Computed values

molybdenite (molybdenum(IV) sulfide) in P63/mmc, (F_S–C_S) defect complex, 2H polytype, at the measured lattice, charge -1, atom: Mo with 1 C at 1.99 Å, 1 F at 2.23 Å and 4 S at 2.39 to 2.40 Å, 2.0 Å from the defect by PBEsol ΔSCF on r2SCAN geometries (remark: such values missed their lab check, which had only other elements) => Mo 3d core-level shift relative to the perfect crystal -0.36 eV